Calculated properties

Calculations on La6Co2Pt [P-31m] (on the lattice of La6Co2Ni) with HSE06 yield a theoretical bandgap energy of 0.0 eV.
Calculations on Zr2N2Te [Immm, no. 71] (ε_biax = +2% in the (001) plane) with r²SCAN yield a median energy of optical transitions of 4.203 eV, an energy difference ΔE with respect to the unstrained lattice of 11.86 meV per atom and a ⟨σ_∥⟩ (tension positive) of 4.841 GPa.
With PBEsol, we obtain for HfZr2N2 [Immm, no. 71] a lowest ω_opt(Γ) (< 0 if imaginary) of 131.7 cm^-1.
Calculations on OsS2Br12 [C2/m, no. 12] (P = 1.5 GPa) with r²SCAN yield a magnetic moment per atom of 0.1 μB per atom.
With LDA, we obtain for 2H-WTe2 [P63/mmc] (at 3 GPa) an electron effective mass m* of 0.34 m_0.
Calculations on MnAl [P4/mmm, no. 123] (+3% strain applied along the [110] axis) with PBEsol yield a magnetic moment per atom of 1.1 μB per atom.
Calculations on La2Cr3Si [P6_3/mmc, no. 194] with r²SCAN yield a crystallographic density D_x of 6.562 g/cm3, a cell parameter a of 5.419 Å, a c-axis lattice parameter of 9.192 Å and an average of the 16 shortest interatomic distances from the La site of 3.295 Å.
With PBEsol, we obtain for Gd2Mn2O7 [C2/m, no. 12] (-3.6% strain applied along the [100] axis) a N(E) within ~0.4 eV of E_F of 0.328 states/eV per atom, a spin polarization near the Fermi level of 86.88 %, a max. atomic spin moment m_s of 6.820 μB, an energy difference ΔE with respect to the unstrained lattice of 6.651 meV per atom and a σ (uniaxial, tension positive) of -3.732 GPa.
Calculations on NaAcPb2S4 [Cmme, no. 67] with HSE06 yield a crystallographic density D_x of 6.144 g/cm3, an average nearest-neighbor distance of 2.953 Å, a cell parameter a of 8.482 Å, a b of 11.87 Å and a c-axis lattice parameter of 8.516 Å.
Calculations on CdZnO2 [I4_1/amd, no. 141] (P = 2.5 GPa) with PBEsol yield a V/N of 11 Å³ per atom.
With evGW0@r2SCAN, we obtain for C3H5N9 [P-1, no. 2] (ε_biax = -3% in the (001) plane) a theoretical bandgap energy of 6.8 eV.
Calculations on CaS2 [Pna2_1, no. 33] with HSE06+BSE yield a n at 589 nm including e–h interaction of 2.685.
With TM, we obtain for Cs2KVI6 [Fm-3m] a formation energy per atom of -1.3 eV atom⁻¹.
With GW (G0W0@HSE06), we obtain for GeCl3 [R-3, no. 148] (P = 2 GPa) a theoretical smallest valence-to-conduction band gap at the same k-point of 6.888 eV and a median energy of optical transitions of 12.20 eV.
With r²SCAN, we obtain for La2Al3LuO9 [P3m1, no. 156] an electron effective mass m* of 0.49 m_0.
With TM, we obtain for Mo2CrMn3 [R-3m, no. 166] (remark: doubtful: it includes the strain energy of another functional's geometry) a formation energy per atom of 0.0 eV atom⁻¹.